formula & case & method & remark & result \\
\hline
F-Si(100) surface (2×1, 1 F on each dimer atom) & etch step (*Si)2(*SiF)Si• + HCl(g) → (*Si)2(*SiF)SiCl + H(g) (the dangling bond taking Cl from HCl), 1.18 nm² cell & transition-state theory on RPBE//r2SCAN+rVV10 & r2SCAN+rVV10 missed its lab check on barriers; semilocal DFT tends to lower or remove radicals' barriers & log10 of the rate of crossing the barrier in s⁻¹ (from the gas at 1 Torr, per free site, 25 °C) -10.0; log10 of the rate of crossing the barrier in s⁻¹ (from the gas at 1 Torr, per free site, 250 °C) -3.9; log10 of the rate of crossing the barrier in s⁻¹ (from the gas at 1 Torr, per free site, 600 °C) -0.5 \\
α-quartz SiO2(0001) with 9.7 geminal silanols per nm² & etch step (*O)2SiF2 + PF3(g) → (*O)SiF3 + *OPF2 (PF3 breaking the Si-O back bond), 1.44 nm² cell & transition-state theory on HSE06-D3(BJ)//r2SCAN+rVV10 with a CCSD(T) cluster correction & r2SCAN+rVV10 missed its lab check on barriers & log10 of the rate of crossing the barrier in s⁻¹ (from the gas at 1 Torr, per free site, 25 °C) -54.0; log10 of the rate of crossing the barrier in s⁻¹ (from the gas at 1 Torr, per free site, 250 °C) -30.7; log10 of the rate of crossing the barrier in s⁻¹ (from the gas at 1 Torr, per free site, 600 °C) -18.0; log10 of the rate constant of crossing the barrier in s⁻¹ (from the adsorbed state, 25 °C) -46.4; log10 of the rate constant of crossing the barrier in s⁻¹ (from the adsorbed state, 250 °C) -21.9 \\